[DFT (LDA)] polar Pca2₁ ZrO2 with cation-site fractions of 12.5% Sc and 6.25% W, stress-free, one quasi-random Zr26Sc4W2O64 cell (remark: not checked against measurements): lattice parameter a = 5.201 Å, unit-cell edge b = 4.993 Å, lattice constant c = 5.015 Å
[optB88-vdW//rev-vdW-DF2] SiI2CH3(ads) → CH3(ads) + SiI2(ads) on ScSi(010) (Sc/Si termination, cell axes c < a < b) (remark: the same calculation in rev-vdW-DF2 missed its lab check; only an estimate, as no saddle converged; a reactant or product has no intact minimum; further bonds break past the saddle): transition-state energy relative to the adsorbed reactant = 0.42 eV
[HSE06 ΔSCF on r2SCAN+rVV10 geometries] bare a-InGaZnO4, N atom (bonded to 2 C and Hf, and to Ga of the surface) of intact adsorbed HfCp(NMe2)3, coverage 0.86 per nm² (remark: not checked against measurements; one small patch, and a learned potential made the glass): N 1s core-level shift (CLS) vs. N bonded to 2 C and Hf in gas-phase CpHf(NMe2)3, averaged over 3 such atoms = 1.37 eV
[PBEsol on HSE06 geometries] diamond-cubic Ge (Fd-3m), H-vacancy pair (H_i–V_Ge), at the measured lattice, charge -2, spin 1/2, about Cs symmetry, nucleus: Ge with 4 Ge at 2.46 to 2.54 Å, 2.54 Å from the atom with the most spin, mean of 2 alike (remark: probably depends on the cell's size; sensitive to the k-mesh): spin density integrated over the atom's Voronoi cell = 0.051 electrons
[PBEsol ΔSCF on r2SCAN+rVV10 geometries] hydroxylated α-Al2O3 (0001) facet with bridge-bonded OH at a surface concentration of 15.3/nm², C atom (bonded to 3 H and C; one of 5 alike) of intact adsorbed Nb(OEt)5, coverage 0.73 per nm² (remark: its lab check passed, but had no case like this): C 1s core-level binding energy (CLBE, from the surface's pre-adsorption vacuum level, aligned to one measured peak) = 289.29 eV
[DFT-r2SCAN] zircon-type ZrSiO4, N-F pair (N_O–F_O), in its lowest form at each charge (remark: the supercell may bias an open shell's anisotropy; not checked against measurements): change in formation energy per unit tensile biaxial strain in the (001) plane for charge state +1 with the Fermi level at the valence band maximum = -68 meV/%, rate of change of the formation energy with uniaxial-stress tensile strain along [100], q = +1, Fermi energy at the valence band edge, lowest value over orientations = -87 meV/%, maximum strain derivative of the defect formation energy over orientations, uniaxial tension along [100], charge state +1, Fermi level at the VBM = 23 meV/%
[RPBE//rev-vdW-DF2] HCOOH* on Ru(10-15) with C5H5 preadsorbed at 1.8 nm⁻², 1.69 nm² cell (remark: the same calculation in rev-vdW-DF2 missed its lab check on clean surfaces; an adsorbed state may be short-lived; the clean surface's cell may differ in width): E_ads − E_ads(clean surface), positive if weaker = 0.07 eV
[DD-r2SCAN] diamond cubic Si (Fd-3m), Pt on Si's site next to interstitial Si, net spin 1 μB at charge +1 and 0 μB at charge 0 (remark: it has rearranged away from the named sites; such values missed their lab check): effective phonon energy ħΩ in charge state +1, along the +1/0 configuration coordinate = 24 meV, Franck–Condon energy E_FC in final charge state 0, from the ground-state geometry of initial charge state +1 = 0.09 eV, Huang–Rhys S of the final charge state 0 after a vertical transition at the geometry of charge state +1 = 3.7, effective phonon energy ħΩ in charge state 0, along the +1/0 configuration coordinate = 25 meV, FWHM at 0 K of the luminescence from electron capture by a centre of charge +1 = 0.12 eV
[RPBE//rev-vdW-DF2] reaction Co(EtCp)2(g) + 5 CH3CH2OH(g) → Co(s) + 5 CH3CHO(g) + 7 C2H4(g) (remark: this method missed its lab check, putting depositions too far uphill): electronic contribution to the reaction energy = 4.29 eV, free energy of reaction, ΔG_r, at 200 °C and a partial pressure of 1 bar for each gas = -1.41 eV, free energy of reaction, ΔG_r, at 300 °C and a partial pressure of 1 bar for each gas = -2.43 eV, free energy of reaction, ΔG_r, at 400 °C and a partial pressure of 1 bar for each gas = -3.43 eV
[r2SCAN on HSE06 geometries] m-HfO2, N-La pair (N_O–La_Hf), charge -1, spin 1/2, on the O site with 4 Hf at a mean 2.20 Å, about C1 symmetry, nucleus: O with 4 Hf at 2.11 to 2.32 Å, 2.58 Å from the atom with the most spin (remark: this charge is never the stable one): ¹⁷O nuclear quadrupole coupling e²Qq/h = -0.85 MHz, spin density integrated over the atom's Voronoi cell = 0.035 electrons
[rev-vdW-DF2] N-covered Mo(111) surface, 5.8 N atoms/nm² (remark: this method missed its lab check on pure metals): average binding energy per N with μ_N = E(NH3, g) − (3/2) E(H2, g), negative if exothermic = -0.80 eV
[rev-vdW-DF2] CH3CH(CH3)NH adsorbate on Al/Cu-terminated η2-CuAl(001) slab (axes b < c < a) (remark: this method missed its lab check): formation energy taking CH4(g), NH3(g) and H2(g) as reference states = 0.62 eV
[DFT-PBEsol] α-cristobalite SiO2(101) surface with 4.9 single silanol groups per nm², band of the skeletal bend at CH bonded to two C and Hf (the lower in wavenumber of 2 such; 4 modes per cell) at the reacting site after the step O-H* + HfCp2Cl2 → O-Hf(C5H5)2Cl* + HCl, 1.6 nm² cell (remark: not checked against measurements; the product may have lower forms): surface-normal component of the infrared intensity per cell = 0.5 km/mol
[r2SCAN on r2SCAN+rVV10 geometries] vacuum-separated ZrO2 (010) slab containing 6 cation planes and constructed from the non-centrosymmetric orthorhombic structure (space group Pca2_1), polar axis c, 2×1 cell, bare, doped with 2 N for O and 1 O vacancy per 54 Å² cell, dopants in the middle layers (remark: not checked against measurements; includes a rearrangement of a face): N dopant formation energy with NH3 as the source and H2O as the sink = 2.635 eV per N, magnitude of the doping-induced change in the vacuum-level step = 0.01 eV
[r2SCAN ΔSCF on r2SCAN+rVV10 geometries] pristine Cu(111), C atom (bonded to 3 H and As; one of 3 alike) of intact adsorbed AsMe3, coverage 1.14 per nm² (remark: not checked against measurements; the hole is probably overscreened in this small cell): core-level C 1s binding-energy shift (relative to C bonded to 3 H and As in gaseous AsMe3, after adding the adsorbate-free surface's work function) = -0.49 eV, final-state (screening) part of the C 1s shift (relative to C bonded to 3 H and As in gaseous AsMe3, after adding the adsorbate-free surface's work function) = -2.05 eV
[DFT-PBEsol] Ag diffusion along the Σ5 (210)[001] symmetric tilt grain boundary in fcc Ir (remark: the same calculation in r2SCAN missed its lab check): migration energy of the substitutional silver–iridium vacancy complex along [001] = 2.24 eV, migration energy of the substitutional silver–iridium vacancy complex along [1-20] = 2.35 eV, E_m of the Ag interstitial/interstitialcy along [001] = 1.92 eV, E_m of the Ag interstitial/interstitialcy along [1-20] = 2.65 eV
[DFT-PBEsol] polar Pca2₁ ZrO2 with cation-site fractions of 6.25% Ca and 12.5% Ta, stress-free, one quasi-random Zr26Ta4Ca2O64 cell, single domain, axis 1 the long one and 3 along the polarization as counted from fluorite (remark: not checked against measurements): stiffness coefficient C44 = 75 GPa, stiffness coefficient C55 = 74 GPa, stiffness coefficient C66 = 109 GPa
[DFT-r2SCAN] P_Ta in a-Ir45Ta55, mean over sites (remark: a learned potential made the glass): net atomic charge of P from Bader analysis = -0.91 e, V_B(P) = 15.2 Å^3, μ(P) = 0 Bohr magnetons, nearest-neighbor distance of P = 2.45 Å
[HISS] H interstitial in amorphous In-Ta-O (In:Ta = 5:1), mean over sites (remark: a learned potential made the glass; not checked against measurements): minimum one-hop energy barrier, proton to another O atom, q = +1 = 0.63 eV
[r2SCAN+rVV10] GaAs (110) surface, otherwise clean, reaction H* + H* → H2(g) (recombinative desorption) at two bonded surface atoms (In-H and As-H), 1.35 nm² cell: d(H–H) at the TS (bond formed) = 1.18 Å, TS bond length of the In–H bond that is cleaved = 1.86 Å, TS bond length of the As–H bond that is cleaved = 1.80 Å, lower bound on the imaginary frequency of the transition state = 1192 cm-1
[DFT-r2SCAN] amorphous indium gallium zinc oxide with an atomic ratio of In:Ga:Zn = 2:1:3, O atom (bonded to 2 In and 1 Zn at 1.92 to 2.11 Å), defect-free, quenched sample 3 (remark: such values missed their lab check; a learned potential made the glass): ¹⁷O quadrupole coupling C_Q (eQV_zz/h) = 5.59 MHz, η (EFG) = 0.34
[binary-encounter-Bethe (BEB) theory on G0W0 levels//ωB97X-D3(BJ)] gaseous GaMe2(OCH2CF3), name: dimethyl(2,2,2-trifluoroethoxo)gallium (remark: not checked against measurements): incident electron energy at maximum ionization cross section = 92 eV
[PBEsol (partly with r2SCAN force constants) + T-matrix and Boltzmann transport] zinc-blende GaSb, Y atom occupying a Ga lattice site (Y_Ga), neutral, Y relaxed off the site, like an interstitial beside a vacancy, 1e20 defects/cm³ (remark: the same calculation in r2SCAN missed its lab check; from a small supercell, whose images affect the defect strongly; the host's gap nearly or wholly closes in this functional): lattice thermal conductivity reduction at 300 K = 69 %, additional thermal resistivity at 300 K = 74 m K/kW
[r2SCAN+rVV10] antipolar orthorhombic (Pbca) HfO2 co-doped with 6.25 cat.% Al and 6.25 cat.% Ta, clamped to the polar phase's (001) plane at +2% biaxial strain, in its own lowest orientation, one quasi-random Hf28Al2Ta2O64 cell: volume/cation = 33.08 Å^3, σ_∥ (mean in-plane stress, tensile positive) = 8.0 GPa
[ωB97M-V/SMD//B3LYP-D4] intermediate in the aqueous HF/H3O⁺ etching of SiGe, modelled as Si-O bond cleavage in the Si(GeH3)3-OH cluster, 3 further explicit waters, etchant at 1 mol/L, its parts already together, associative path; at this point: adduct: Wiberg bond index (WBI) for the Si-O bond to the departing group = 0.29, central Si atomic charge (IAO) = 0.61 e, q_IAO(leaving O) = -0.74 e, Wiberg bond order (WBO) of the new silicon–fluorine bond = 0.40
[r2SCAN+rVV10] cristobalite-like GeSe2 (I-42d), Ru atom occupying a Ge lattice site (Ru_Ge) (remark: the spin is unsure; a lower state may be missing): number of unpaired spins in charge state -1 = 1, μ_Ru in the PAW sphere at defect charge state q = -1 = 0.59 Bohr magnetons
[RPBE//r2SCAN+rVV10] SnF4(001), reaction Sn(NMe3)2* + 4 F* → Sn vacancy + SnF4(NMe3)2(g) at a top Sn atom (originally bonded to 6 F), 1.65 nm² cell (remark: not checked against measurements; a state may be metastable): energy cost of releasing the etch product from the surface into the gas phase = 0.89 eV
[ωB97M-V//ωB97X-D3(BJ)] the gas-phase protolysis SiCl(CH3)2(OH) + H2O → SiCl(CH3)(OH)2 + CH4: reaction enthalpy ΔH_r (298 K) = -109.7 kJ mol⁻¹, ΔG_rxn (100 °C, 1 bar) = -106.0 kJ mol⁻¹, ΔG_rxn (200 °C, 1 bar) = -104.8 kJ mol⁻¹, ΔG_rxn (300 °C, 1 bar) = -103.5 kJ mol⁻¹, ΔG_rxn (400 °C, 1 bar) = -102.2 kJ mol⁻¹
[harmonic transition-state theory on RPBE//rev-vdW-DF2] the reaction Ru(Me-amd)2(CO)2* → Ru(Me-amd)2(CO)* + CO* on Al-terminated RuAl(100) precovered with 22.3 Ru per nm², 1.61 nm² cell, Me-amd: N,N'-dimethylacetamidinate (remark: an adsorbed state may be short-lived; the program warned about an electronic state; the search may have missed a lower arrangement of the layer; may be too fast, as any rise to the separated fragments isn't counted): log10 of the forward rate coefficient in s⁻¹ at 200 °C = 10.7, log10 of the forward rate coefficient in s⁻¹ at 300 °C = 11.2, log10 of the forward rate coefficient in s⁻¹ at 400 °C = 11.5
[one-shot HSE06 on r2SCAN+rVV10 orbitals and geometries] vacuum-separated Hf0.5Zr0.5O2 (011) slab containing 8 cation planes and constructed from the non-centrosymmetric orthorhombic structure (space group Pca2_1), polar axis c, Hf and Zr in alternate planes, with 2 × (F⁻ added on the positive face and O replaced by F on the negative face) per 37 Å² cell (remark: not checked against measurements): polymorph energy of the bulk from which the slab was cut, measured from the monoclinic (P21/c) bulk = 66.1 meV per cation
[DFT-HSE06] hexagonal La2O3 (P-3m1), Sb on La's site, net spin 0 μB at charge +2 and 1 μB at charge +1, in a metastable form at charge +1 (remark: one charge is never the lowest (negative U); one vibration describes it poorly; the host also self-traps holes; such barriers missed their lab check, and real ones can be far lower): classical barrier for hole capture at charge state +1 (configuration-coordinate diagram) = 0.27 eV, ΔE_b for h⁺ capture (Marcus), initial charge state +1 = 0.22 eV
[binary-encounter-Bethe (BEB) theory on Hartree-Fock orbitals with an ωB97M-V threshold] gaseous NiH(iPr-amd), name: (N,N'-diisopropylacetamidinato)hydridonickel (remark: not checked against measurements; its ionization threshold is unsure): total electron-impact ionization cross section at 8 eV = 0.0900 Å², total electron-impact ionization cross section at 10 eV = 0.518 Å², total electron-impact ionization cross section at 12 eV = 1.17 Å², total electron-impact ionization cross section at 15 eV = 3.21 Å², total electron-impact ionization cross section at 20 eV = 8.61 Å², total electron-impact ionization cross section at 30 eV = 17.0 Å²